With HSE06 on r2SCAN geometries, we obtain for an O atom (neighbours Ga at 1.86 Å (which has 4 O), Zn at 1.98 Å (5 O), Ga at 2.09 Å (6 O), In at 2.39 Å (3 O); 3.49 Å from the defect) at an O vacancy (charge 0; the missing O was bonded to 1 In, 1 Ga and 2 Zn; nearest metals In at 1.5 Å, Ga at 1.8 Å, Zn at 2.2 Å, Zn at 2.7 Å and Ga at 3.5 Å) in melt-quenched amorphous InGaZnO₄ (quench rate 3 K/ps) (remark: such values missed their lab check; a learned potential made the glass; includes a lasting rearrangement of the glass) a C_Q(¹⁷O) of 3.07 MHz and a quadrupolar asymmetry of 0.85.